First-principles data

With r2SCAN, we obtain for Sr2BiFeO6 [I4/m] a site-averaged Fe spin moment (incl. induced contributions) of 4.78 μB.
Calculations on KGd(CO₃)₂ [C2/c] with r2SCAN yield a site-averaged Gd spin moment (incl. induced contributions) of 7 μB.
With r2SCAN, we obtain for Sc₂FeAl₄Si₂ [I4/mmm] a site-averaged Fe spin moment (incl. induced contributions) of 0.78 μB.
Calculations on LiTlMn₂Br₆ [C2/c] with r2SCAN+U+rVV10 yield a site-averaged Mn spin moment (incl. induced contributions) of 5 μB.